First-principles data

formula & system & method & remark & free-surface segregation energy from a substitutional site in bulk NiSi (negative if bound) (solute on the NiSi fracture surface) [eV] \\
\hline
chlorine substituted on an Si site at the coincidence interface of Pnma NiSi(010) with Ta-terminated TaN(0001) in the WC structure & solute coverage 1 atom per 1.42 nm², 5:19 coincidence cell, 7.4° rotation, TaN strained 3.5% and -3% & r2SCAN & not checked against measurements; an idealized interface, with no sites tried inside the TaN; the host has moments that may be an artifact; the conductor would break within itself first & -4.35 \\